* ordered Al0.5Ga1.5Te3 [P1, no. 1]: DFT (PBEsol) shear sound speed (polycrystalline) 1.788 km s⁻¹, Debye temperature from elastic constants 188.3 K
* Al2B2P3Sb [R3m]: DFT (PBEsol) shear sound speed (polycrystalline) 4.191 km s⁻¹, Debye temperature from elastic constants 532.7 K
* AlCuGaHf [Pmmm, no. 47]: r2SCAN meta-GGA shear sound speed (polycrystalline) 2.968 km s⁻¹, Debye temperature from elastic constants 391.9 K
* AgCsO2 [C2/c, no. 15]: DFT-LDA shear sound speed (polycrystalline) 1.525 km s⁻¹, Debye temperature from elastic constants 181.0 K
* GaSi3Y4 [Cm, no. 8]: PET-OMat-S (machine-learned potential) shear sound speed (polycrystalline) 3.476 km s⁻¹, Debye temperature from elastic constants 406.8 K
* AgCo8Pd [C2/m, no. 12]: MACE-MPA-0 (machine-learned potential) shear sound speed (polycrystalline) 2.792 km s⁻¹, Debye temperature from elastic constants 403.2 K
* Br3Ca2O2 [C2/m, no. 12]: DFT (PBEsol) shear sound speed (polycrystalline) 1.451 km s⁻¹, Debye temperature from elastic constants 165.8 K
* ordered Ti3Mo0.5W1.5Al [I4mm, no. 107]: EAM (force field) (remark: doubtful: it relaxed to a cell whose proportions differ from the given one's by over 8%) shear sound speed (polycrystalline) 2.676 km s⁻¹, Debye temperature from elastic constants 347.4 K